compound & symmetry & functional & result \\
\hline
Mg6CdZnO8 & P4/mmm & r2SCAN meta-GGA & gap slope with pressure 21.4 meV/GPa; computed gap slope with log volume -3.53 eV; hydrostatic bulk modulus 165 GPa \\
Ga$_8$Cu$_3$V$_2$ & I$\bar{4}$3d, no. 220 & r2SCAN meta-GGA & mean Bader charge (V) 0.77 e; mean Bader charge (Cu) -0.25 e; mean Bader charge (Ga) -0.10 e \\
LaCo3Cr4O12 & Im-3 & r²SCAN+U & bulk over shear modulus 2.07; longitudinal sound speed 7.80 km/s; transverse sound speed 4.23 km/s; mean sound speed 4.72 km/s; Debye temperature 653 K; minimum lattice thermal conductivity 2.0 W/(m K) \\
MoBi$_2$O$_6$ & Cmce, no. 64 & r2SCAN meta-GGA & distance to the next valence band 0.00 eV \\
IrMnGe & Pnma, no. 62 & r2SCAN meta-GGA & computed band gap 0.00 eV \\
AuTa$_5$ & Cmmm, no. 65 & r2SCAN meta-GGA & states at the Fermi level 0.89 per eV per atom \\
Ba$_3$C$_2$N$_4$ & Immm, no. 71 & r2SCAN meta-GGA & states at the Fermi level per eV per atom of its element (Ba 5d) 0.21; states at the Fermi level per eV per atom of its element (C 2p) 0.044; states at the Fermi level per eV per atom of its element (N 2p) 0.023 \\
TiPaRbO$_5$ & C2/c, no. 15 & r²SCAN + spin-orbit coupling & valence spin splitting 0.00 meV; valence spin splitting coefficient α 0.00 eV Å; conduction spin splitting 0.00 meV; conduction spin splitting coefficient α 0.00 eV Å \\
Zn$_4$Ag$_2$Pd & P2/m, no. 10 & r2SCAN meta-GGA & interband ε2 (0.5 eV) 102; interband ε2 (0.75 eV) 65; interband ε2 (1 eV) 37; interband ε2 (1.25 eV) 23; interband ε2 (1.5 eV) 16; interband ε2 (2 eV) 11 \\
LuKCs$_2$As$_2$ & Ibam, no. 72 & r²SCAN+rVV10 & energy above hull 0.0 meV/atom; cohesive energy 3.12 eV/atom; density 4.70 g/cm³ \\
C$_6$H$_6$NNaO$_3$S & P2$_1$/c, no. 14 & r²SCAN+rVV10 & shear modulus 7.5 GPa; Young's modulus 19.3 GPa; Poisson ratio 0.29; density 1.72 g/cm³; hydrostatic bulk modulus 12.9 GPa; universal anisotropy index 1.8 \\
MnMoV$_2$ & P4/mmm, no. 123 & r2SCAN meta-GGA & largest spin moment within a sphere 2.92 μB \\